Within PBE+rVV10L, a freestanding sheet of TaS2 (two layers, turned 180°, S over Ta) is found to have a N(E) within ~0.2 eV of EF of 0.743 states/eV per atom.